* FrAs4O6I (P6/mmm): r2SCAN+rVV10 volume 20.0 Å³ per atom
* AuScSnTe3 (P2_1/m, No. 11): r2SCAN+rVV10 volume 27.8 Å³ per atom